Computed values

According to DD-PBE0, a molecule of O2 occupying an interstice of an amorphous InGaZnO4 network quenched at 270 kelvin per picosecond (adjacent to a void, where the charge 0 state is a triplet O2 molecule with one O bound to In (2.52 Å) and one bound to no metal) (remark: a learned potential made the glass; not checked against measurements, and a related check on crystals missed; one site in one model) has an effective U of the defect of 0.53 eV.